Computed values

crystal, space group, system, theory, remark, result
Cs2PdHgCl6, I4/mmm, "(100) surface, 14.8 Å film", TASK, -, calculated band gap 1.62 eV
Mo7WCr, Fmm2, -, DFT-PBEsol, -, "DOS near E_F (about ±0.4 eV) 0.672 states/eV per atom; E_mix (ref. Mo₈Cr and W₈Cr, both I4/mmm) -1.626 meV per atom"
BeZnS₂, -, "slab model of the (010) surface, ~12 Å slab cut parallel to {10-10} of the hexagonal parent structure, with Se occupying the outermost S sites", WC, -, calculated band gap 2.59 eV
tetragonal Sc₂ZrGa₉, #123, "neutral Zr on the Sc site (Zr_Sc), pure-element reservoirs, 24-atom supercell", DFT-r2SCAN, -, E_f 0.12 eV
VRh8, I4/mmm, -, WC, -, DOS near E_F (about ±0.2 eV) 1.114 states/eV per atom
hexagonal LaZnSi, #187, "Au dopant on a Zn site (Au_Zn), 1/8 substitution", OFR2, -, DOS near E_F (about ±0.4 eV) 0.621 states/eV per atom
orthorhombic CdSe (cadmium(II) selenide), #59, "(100)-oriented surface, d_slab = 10.8 Å", HISS, doubtful: it includes the strain energy of another functional's geometry, γ_surf 0.32 J/m2
orthorhombic CdZn₄Se₄Te, #44, "(010)-oriented surface, d_slab = 6.2 Å", DFT-HSE06, -, average nearest-neighbour interatomic distance 2.476 Å; distance between the top and bottom atomic planes of the slab 4.758 Å; minimum distance between any two atoms 2.416 Å
Ta2Ni3Zn, P63/mmc, "(10-10) surface, 8.4 Å film", DFT-r2SCAN, -, γ_surf 2.77 J/m2
monoclinic GeSi₅, #11, "(010)-oriented surface, hydrogen-terminated film, 3.9 Å thick", HSE03, -, E_vac − E_CBM 2.72 eV
rhombohedral Zn₇S₆Se, #160, "neutral S vacancy defect (Vac_S) (site 4 of 6), pure-element reservoirs, 42-atom supercell", DFT-HSE06, -, E_f 4.02 eV
rhombohedral Ir₃Sn₄, #166, "(101̄1)-oriented surface, d_slab = 3.6 Å", DFT-PBEsol, -, electron work function 4.38 eV